First-principles data

According to HSE06 on r2SCAN geometries, an O atom (bonded to 3 In and 1 Zn; 2.91 Å from the defect) at interstitial H (charge +1; as a hydroxyl; nearest metals Zn at 2.3 Å, Zn at 2.4 Å, In at 2.6 Å, Zn at 2.7 Å and Ga at 2.9 Å) in low-density a-InGaZnO₄ (ρ = 4.75 g/cm³) (remark: such values missed their lab check; a learned potential made the glass) has a quadrupole coupling C_Q of ¹⁷O of -3.19 MHz.
At the r2SCAN+rVV10 level, the reaction O-Si(nPr)Cl2* + H → O-Si(nPr)Cl* + HCl (ligand's removal by a hydrogen atom; following O-H* + Si(nPr)Cl3 → O-Si(nPr)Cl2* + HCl; the grafted Si is bonded to one O of the surface) on hydroxylated (101) surface of α-cristobalite SiO₂, 4.9 OH nm⁻², all single silanols (A = 1.63 nm² per surface cell) shows a H-Cl distance at the transition state (a bond that the reaction forms) of 1.47 Å, a Si-Cl distance at the transition state (a bond that the reaction breaks) of 2.38 Å and a lower bound on the transition state's imaginary frequency of 243 cm-1.